Calculated properties

Compound & Space group & Case & Functional & Remark & Result \\
\hline
wurtzite GaN & P63mc & Ca on Ga's site next to a vacancy of N, in its lowest form at each charge & DFT-r2SCAN & not checked against measurements & (+/2+) double donor level above the valence band 0.24 eV; d(E$_T$ − E$_V$)/dp, +2/+1 level -23 meV/GPa; pressure coefficient of the depth of the (+2/+1) charge transition level below the conduction band edge 59 meV/GPa \\
amorphous InZnO_x (In/Zn = 2/1) & - & O atom (bonded to 1 In and 2 Zn at 1.91 to 2.14 Å), quenched, defect-free, sample ID 3 & DFT-r2SCAN & such values missed their lab check; a learned potential made the glass & ¹⁷O C_Q 2.41 MHz; EFG asymmetry parameter η 0.42 \\
dissociation of adsorbed CH$_2$OH into adsorbed HCHO and H on Ir(100) & - & - & r2SCAN+rVV10//rev-vdW-DF2 & the same calculation in rev-vdW-DF2 missed its lab check & activation energy from the adsorbed reactant 0.61 eV \\
clean Si(001)-2×1 & - & band of the wag of H bonded to Ge and Si (mixed with the torsion of GeH2 bonded to Ge; one mode per cell) at the reacting site after the step Ge2H6(g) → Ge2H5* + H* (at neighbouring atoms of two dimers in one row (bare Si and bare Ge)), 2.4 nm² cell & DFT-PBEsol & not checked against measurements; the product may have lower forms & per-cell infrared absorption intensity for light polarized normal to the surface 0.1 km/mol \\
gas-phase oxidative addition Ir(EtCp)(CO) + SiH2Cl2 → Ir(SiH2Cl)(EtCp)Cl(CO) & - & - & ωB97X-D3(BJ) & - & d(Si–Cl) of the broken bond in the product 2.95 Å; Mayer bond index for the cleaved Si-Cl bond in the product 0.11; product Ir-Si bond length (bond formed by the reaction) 2.34 Å; BO_Mayer(Ir–Si) of the new bond in the product 0.84; product Ir-Cl bond length (bond formed by the reaction) 2.35 Å; BO_Mayer(Ir–Cl) of the new bond in the product 0.74 \\
TiN(111), with a full layer of NH in the places of the next N & - & reacted SF6 (split into F4S (with no bond to the surface) and 2 × F (on Ti)), coverage 1.08 per nm² & r2SCAN on r2SCAN+rVV10 geometries & an idealized termination; other products may be lower & surface work function in the presence of the adsorbate 4.29 eV \\
(101) face of alpha-cristobalite SiO$_2$ carrying 4.9 hydroxyls per square nanometre as single silanols & - & O atom (in C6H13O3V; bonded to V) of the adsorbed product of the step O-VO(OiPr)2* + H → O-VO(OiPr)(OCMe2)* + H2 (earlier: VO(OiPr)3 binds at O-H and loses OiPr as iPrOH), adsorbate coverage of 0.61 per nm² & r2SCAN ΔSCF on r2SCAN+rVV10 geometries & not checked against measurements; the product may have lower forms & core-level O 1s binding-energy shift (relative to O bonded to V in gaseous VO(OiPr)3) -0.72 eV; initial-state part of the O 1s shift (relative to O bonded to V in gaseous VO(OiPr)3) -0.23 eV; final-state (screening) part of the O 1s shift (relative to O bonded to V in gaseous VO(OiPr)3) -0.49 eV \\
non-crystalline AlOF & - & ligand transfer F* + SiHCl(CH3)2 → H* + SiFCl(CH3)2, which hands H to a top Al atom (originally bonded to 4 F and 2 O), A = 1.39 nm² per surface cell & ωB97M-V//r2SCAN+rVV10 & r2SCAN+rVV10 missed its lab check on barriers; a lower path may exist; one site of one small amorphous model; the barrier may be largely the molecule's release from another site; the starting site has a lower form & E$_a$ from the adsorbed state 1.86 eV; ΔE$_{TS}$ (relative to the separated reactants) 0.96 eV; reverse activation energy from the adsorbed products 0.39 eV \\
single palladium solute atom on a substitutional site 0.3 Å below the (10$\bar{1}$1) surface of ruthenium & - & - & r2SCAN+rVV10 on rescaled rev-vdW-DF2 geometries & the same calculation in rev-vdW-DF2 missed its lab check on pure metals & E$_{sub}$ (Pd replacing Ru, solid Pd and Ru as references) -0.33 eV; E$_{seg}$ (vs. equivalent site 4.4 Å deep, negative when this site is preferred) -0.88 eV \\
wurtzite-type GaN with magnesium substituted on 6.25% and molybdenum on 2.08% of the cation sites & - & σ = 0, Ga$_{44}$Mg$_3$MoN$_{48}$ SQS (one configuration), homogeneous P reversal, wurtzite → h-BN-like → inverted wurtzite & DFT-r2SCAN & the same calculation in r2SCAN+rVV10 missed its lab check; real films switch at far lower fields & intrinsic switching field from the maximum slope of the energy path, forward 35.6 MV/cm; ideal coercive field from the steepest point of the switching energy profile, backward 36.4 MV/cm \\
diffusion of the substitutional Mn–V_Ru complex along the [1$\bar{1}$0]-axis Σ3 (111) symmetric tilt grain boundary of RuAl (CsCl type) & - & - & RPBE & not checked against measurements & migration barrier along [1$\bar{1}$0] 2.33 eV; migration barrier along [11$\bar{2}$] 2.33 eV; minimum migration barrier over directions, relative to the bulk value 0.17 eV; migration barrier in the easiest direction minus the bulk's, plus the segregation energy -0.56 eV \\
bilayer of MoSiGeN4 (N-Ge-N-Mo-N-Si-N from the bottom) on MoSiGeN4 (N-Si-N-Mo-N-Ge-N from the bottom) sliding from AbBcBbA BaAcAaB to AbBcBbA CbBaBbC stacking & - & sites labeled bottom to top, uppercase for anions and lowercase for cations & DFT (LDA) & not checked against measurements & cell parameter a (kept at the isolated-layer value) 2.927 Å; sliding barrier (out of AbBcBbA BaAcAaB stacking) 36.75 meV per unit cell; sliding barrier per area (out of AbBcBbA BaAcAaB stacking) 4.952 meV/Å²; sliding barrier (out of AbBcBbA CbBaBbC stacking) 0.68 meV per unit cell; peak interlayer shear stress (out of AbBcBbA BaAcAaB stacking) 1047 MPa \\
6-fold site of α-AlF$_3$(01$\bar{1}$2) & - & reaction Al(CH3COO)3* → Al vacancy + Al(CH3COO)3(g) at a top Al atom (originally bonded to 6 F), A = 1.92 nm² per surface cell & rev-vdW-DF2//r2SCAN+rVV10 & not checked against measurements; a state may be metastable & etch product desorption energy 5.75 eV \\
one added water molecule, intact or split into two hydroxyls, in amorphous In-Ga oxide (In:Ga = 1:5) & - & Fermi energy at the CB minimum, versus gaseous H2O & DFT-HSE06 & a learned potential made the glass; not checked against measurements, and a related check on crystals missed; without dispersion & site-to-site scatter (1σ) of the formation energy next to voids, q = 0, two hydroxyls 0.29 eV; site-to-site scatter (1σ) of the formation energy next to voids, q = 0, molecular 0.22 eV \\
Sr/Ta co-substituted Pca2₁ ZrO$_2$ (Sr on 6.25% of cation sites, Ta on 12.5% of cation sites) & - & zero pressure, one Zr$_{26}$Ta$_4$Sr$_2$O$_{64}$ SQS & DFT-HSE06 & - & orientationally averaged static dielectric constant, clamped cell 29.3; static relative permittivity ε$_r$ along the long axis a at constant strain 22.1; ε$_b$ at fixed strain (static) 33.2; static dielectric constant along the polar c axis at fixed strain 32.6 \\
TaN(001)/amorphous SiO$_2$/TaN(001) with an excess of 4.0 O atoms nm⁻² & - & Si atom (bonded to 3 O at 1.63 to 1.65 Å and 1 Si at 2.41 Å; 1.5 Å from the defect's centre; 3.0 Å into the amorphous SiO2 from the electrode's outer plane) at an O vacancy (3.9 Å into the amorphous SiO2 from the electrode's outer plane) in a stack & PBEsol ΔSCF on r2SCAN geometries & atoms' shifts narrowly missed their lab check; one small model of the interface; the oxide's binding energies are probably too high & Si 2p BE (vs. E$_F$, calibrated to one measured line) 102.38 eV \\
bixbyite La$_2$O$_3$ & - & point defect N$_{\mathrm{O}}$, at the chemical-potential limit giving the lowest formation energy, Δμ(N) = -1.03 eV, Δμ(O) = -4.79 eV (elemental references) & r2SCAN with HSE06 band edges & not checked against measurements & energy of formation for net charge +4 with the electron chemical potential at the VBM -4.53 eV; energy of formation for net charge +2 with the electron chemical potential at the VBM -1.62 eV; energy of formation for net charge +1 with the electron chemical potential at the VBM 0.42 eV; energy of formation for net charge 0 with the electron chemical potential at the VBM 1.80 eV; energy of formation for net charge -1 with the electron chemical potential at the VBM 4.00 eV; formation energy with the Fermi level at midgap 1.54 eV \\
amorphous GaZnO_x (Ga/Zn = 2/1) & - & Zn atom (bonded to 4 O; 2.62 Å from the defect) at interstitial H (charge +1; as a hydroxyl; nearest metals Ga at 2.4 Å, Zn at 2.5 Å, Zn at 2.6 Å, Ga at 2.8 Å and Ga at 3.1 Å) & LAK on r2SCAN geometries & such values missed their lab check; a learned potential made the glass & nuclear quadrupole coupling constant C_Q of ⁶⁷Zn 21.2 MHz \\
polar Pca2₁ phase of Hf$_{0.5}$Zr$_{0.5}$O$_2$ with 12.5 cat.% Y and compensating vacancies on 3.12% of O sites & - & (111) epitaxial film, biaxial strain of -2%, alloy modelled by one Hf$_{14}$Zr$_{14}$Y$_4$O$_{62}$ SQS, spatially uniform switching via a tetragonal structure & HSE06 on r2SCAN+rVV10 geometries & not checked against measurements; the tetragonal structure is distorted; the reversed state isn't stable & energy barrier to attain the tetragonal phase 27.1 meV per formula unit \\
reaction SiH3N(CH3)2* → SiH2N(CH3)2* + H* on Si-terminated PtSi(011) (axes b < a < c) precovered with 3.8 N(CH3)2 per nm² & - & lateral cell area: 1.58 nm² & optB88-vdW//rev-vdW-DF2 & the same calculation in rev-vdW-DF2 missed its lab check on clean surfaces' barriers; it binds differently on the clean surface & change in apparent activation energy relative to the clean surface, both measured from the gas phase 0.88 eV \\
polar orthorhombic (Pca21) Hf0.5Zr0.5O2 with Ba on 3.12% of the cation sites and Ta on 6.25% of the cation sites & - & stress-free, one quasi-random Zr15Hf14Ta2BaO64 cell & r2SCAN+rVV10 & not checked against measurements & cell parameter a 5.269 Å; lattice constant b 5.057 Å; lattice constant c 5.082 Å \\
B$_2$Zr & P6/mmm & point defect Ir$_{\mathrm{Zr}}$, Δμ$_i$ ≤ 0 and vacancy E$_f$ ≥ 0 as the only bounds on the rich limits, no limits from other compounds & RPBE on r2SCAN geometries & not checked against measurements; may not be converged with the cell's size & Ir impurity formation energy in the Zr-rich limit, referenced to bulk Ir 5.14 eV; Ir impurity formation energy in the B-rich limit, referenced to bulk Ir 2.15 eV \\
interstitial O atom near the interface of a SiO$_2$ layer on Si(111) & - & 0.5 Å within the Si at interface 2, 2 Si bonding partners in the 0 state and 2 Si in the -2 state, E$_F$ = VBM(Si), O$_2$ molecule as reference & DFT-r2SCAN & one site in one model; its depth differs with its charge; not checked against measurements & defect formation energy in charge state -2 1.24 eV \\
(001)-oriented anatase-phase TiO$_2$ with HF adsorbed on its previously bare surface at an areal density of 5.5 nm⁻² & - & removal of one surface atom as TiF4(g), A = 1.28 nm² per surface cell & rev-vdW-DF2//r2SCAN+rVV10 & not checked against measurements; a rebuilt layer, which a real surface needn't reach; an upper bound; the starting surface has a lower form & lowest removal energy found among the sites, with any ligands supplied by the surface 2.47 eV \\
hydroxylated bixbyite In2O3(111), with 3.4 bridging OH per nm² & - & reaction O-H* + SnMe(NMe2)3 → O-SnMe(NMe2)2* + HNMe2 (first ligand exchange), 1.78 nm² cell & rev-vdW-DF2//r2SCAN+rVV10 & r2SCAN+rVV10 missed its lab check on barriers; a barrierless path may exist; the path ends above the lowest product, and the step's own rise may be far lower; the saddle may be that of another motion & overall reaction barrier, maximum energy rise from any state to a subsequent state, including product desorption 0.78 eV \\
beta-Ga$_2$O$_3$ & - & (Si$_{\mathrm{Ga}}$–Zn$_{\mathrm{Ga}}$) defect complex, charge +1, spin 1/2, on the Ga site with 4 O at a mean 1.84 Å and the Ga site with 4 O at a mean 1.84 Å, about C1 symmetry, nucleus: Ga with 6 O at 1.93 to 2.07 Å, 2.03 Å from the atom with the most spin & r2SCAN on HSE06 geometries & the isotropic part lacks core polarization; in a test radical the isotropic part was over 25% off the all-electron value & isotropic hyperfine parameter a(⁶⁹Ga) -48.8 MHz; ⁶⁹Ga anisotropic hyperfine parameter b (A∥ = a + 2b) -0.46 MHz \\
wurtzite AlN & - & point defect Al$_{\mathrm{i}}$, q = -1, point group C1 & DFT-r2SCAN & the structure may be metastable in r2SCAN; the structure changed as it relaxed & defect bond length d_Al-N (shortest) 1.829 Å; total magnetic moment (spin contribution) 0 Bohr magnetons \\
AlN$_2$Ti & I4$_1$/amd & point defect Nb$_{\mathrm{i}}$, alloy with an ordered atomic arrangement & DFT-r2SCAN & not checked against measurements; it pushes an atom of Al off its site & solution energy of Nb relative to bulk Nb 8.98 eV \\
amorphous SiBCN with 8 at.% H (Si$_{28}$B$_{24}$N$_{54}$C$_8$H$_{10}$ model) & - & reaction B-N + CH3OH → B-OCH3 + H-N of one molecule with one B-N bond, at one 1.51 Å bond picked as typical, with the attacked B bonded to 2 N and 1 C, and the leaving N to 1 B and 2 Si at angles of 124° and 140° to the bond, in the product & r2SCAN+rVV10 & the glass is a bond-switching model; the attacked bond doesn't fully break & interatomic distance from the attacked B center to the leaving-group N 1.73 Å; internuclear distance r between the attacked boron and the oxygen of the attacking molecule 1.48 Å; O(molecule)–H(transferred) distance 2.70 Å; N(leaving)–H(transferred) distance 1.03 Å \\
amorphous In-Ga-Zn oxide (In:Ga:Zn = 3:1:1) & - & O atom (bonded to 3 In and 1 Ga; 2.94 Å from the defect) at an O vacancy holding one H (charge -1; as H on metal; the missing O was bonded to 2 In and 2 Zn; nearest metals Zn at 1.9 Å, In at 2.2 Å, In at 2.3 Å, Zn at 2.3 Å and Zn at 3.0 Å) & HSE06 on r2SCAN geometries & such values missed their lab check; a learned potential made the glass; it may ionize in a larger cell; metals trap two of the electrons, and in HSE06 such forms are almost never as stable as charge +1 & ¹⁷O C_Q -1.31 MHz \\
bare CoSi2(111), ending in a Si-Co-Si trilayer & - & N atom (bonded to H and 2 C, and to Si of the surface) of intact adsorbed HNEtMe, coverage 0.91 per nm² & PBEsol ΔSCF on r2SCAN+rVV10 geometries & not checked against measurements & core-level N 1s binding-energy shift (relative to N bonded to H and 2 C in gaseous HNEtMe, after adding the adsorbate-free surface's work function) 1.14 eV \\
zincblende AsGa & - & (Be$_{\mathrm{Ga}}$–N$_{\mathrm{As}}$) defect complex, charge -1, C3v symmetry, local vibrational mode: the highest of 4, shared by the defect's N and Be & PBEsol at r2SCAN's lattice & - & vibrational wavenumber in the harmonic approximation using a cell with 64 sites and a single k point 564 1/cm \\